Cu2O (space group P6422) / r2SCAN meta-GGA / magnetization M 0.00 μ_B/atom
TiV₂C₃ (space group P3̄m1, trigonal) / r2SCAN meta-GGA / 300 K resistivity of 8-nm-wide square nanowires calculated with the r²SCAN functional 61.1 μΩ cm
NaCu₃Re₆Te₃S₈ (space group R3̄c, rhombohedral) / MPB, on r²SCAN with the gap of HSE06 / smallest centre-to-centre separation of a waveguide pair at λ = 1310 nm 997 nm
KIrSe₂ (space group R3̄m, rhombohedral) / r²SCAN+rVV10 / magnetization M 0.00 μ_B/atom
Al2SnS4 (space group C2/c) / HSE06 hybrid DFT / calculated electronic band gap 2.66 eV
CaBeSi (space group P63/mmc), (10-12) surface / r2SCAN meta-GGA / specific surface energy 1.18 J/m^2
Cr₃MnB₈ (space group Pm, monoclinic) / r2SCAN meta-GGA / average volume per atom 7.7 Å³/atom
LiCu₃Tc₆Te₃S₈ (space group R3̄c, rhombohedral) / r2SCAN meta-GGA / shear modulus G 20 GPa / Young's modulus (Y) 52 GPa
Sr₃Bi₄CdO₁₂ (space group P1, triclinic) / HSE06 hybrid DFT / calculated electronic band gap 1.56 eV
Mg3Hf2N4 (space group R-3m) / r²SCAN, from the optical spectrum / ħω_p (Drude) 3.23 eV
Gd₂CoIrB₄ (space group P2₁/m, monoclinic) / r²SCAN+rVV10 / heat of formation -0.60 eV/atom
MnGe₃O₈ (space group Immm, orthorhombic) / HSE06 hybrid DFT / calculated minimum direct band gap 2.50 eV / calculated band gap in the presence of spin-orbit coupling 2.50 eV
Mo3Re (space group Pm-3n) / r2SCAN meta-GGA / ρ 12.66 g/cm³ / E_compound − E_competing phases 14 meV per atom / cohesive energy 6.10 eV/atom / DOS at the Fermi level 0.74 per eV per atom
HfZn2Al (space group P4/mmm), (113) surface / DFT (PBEsol) / specific surface energy 2.02 J/m^2
(011̄2)-oriented Na₂MgMnF₆ surface (space group R3, rhombohedral) / r²SCAN+U (remark: may be polar) / specific surface energy 0.66 J/m^2
Ba₂ZrSbO₆ (space group R3, rhombohedral) / HSE06 hybrid DFT / calculated minimum direct band gap 3.29 eV / calculated band gap in the presence of spin-orbit coupling 3.13 eV
TiW (space group C2/m, monoclinic) / r2SCAN meta-GGA / heat of formation 0.04 eV/atom
ZnIn₂SnP₄ (space group I4̄2m, tetragonal) / r2SCAN meta-GGA / BTE-calculated LTC along the a axis at 300 K using r2SCAN 38.14 W/m·K / κL along b at 300 K (r2SCAN, phonon BTE) 38.14 W/m·K / c-axis phonon thermal conductivity κph at T = 300 K (Boltzmann transport equation, r²SCAN meta-GGA) 38.65 W/m·K / phonon mean free path at which the normalized cumulative κL reaches 0.5 (BTE with r2SCAN, T = 300 K) 436.6 nm / direction-averaged phonon thermal conductivity of the isotopically pure crystal at 300 K from the Boltzmann transport equation with r2SCAN 40.74 W/m·K / relative weight of four-phonon processes in the scattering of heat-conducting phonons at 300 K (r2SCAN Boltzmann transport) 19.6 %
olivine-type BeAl₂O₄ / HSE06 hybrid DFT / magnetization M 0.00 μ_B/atom
Co₄PtGa₅ (space group R3̄m, rhombohedral), gap: HSE06 / Meep, on r²SCAN / mask-induced best-focus difference between two pitches 5.2 nm / contrast of the reticle's dense line/space pattern 95.3 %
(110)-oriented Ba₂NiTeO₆ surface (space group Fm3̄m, cubic) / r²SCAN+U / specific surface energy 1.15 J/m^2
Cd4BeS5 (space group I-4) / HSE06 hybrid DFT / calculated electronic band gap 2.60 eV
Ba2Sr4Ge3N4 (space group Ccce) / a learned potential, on a structure that the potential relaxed and DFT didn't / MLIP-relaxed volume (no DFT relaxation) 25.12 Å³/atom / formation energy from a machine-learning potential on its own relaxed structure without DFT relaxation -0.663 eV/atom / energy relative to competing phases from a machine-learning potential, on a geometry optimized with the potential but not with DFT 65 meV per atom
KTlTi₂V₂O₁₀ (space group Pna2₁, orthorhombic) / r²SCAN+U / ρ 4.11 g/cm³ / E_compound − E_competing phases 3 meV per atom